Simulation summary

We ran WC on Ti3Hf2C2N3 (Imm2) and found that its density of states within about 0.2 eV of the Fermi level is 0.345 states/eV per atom.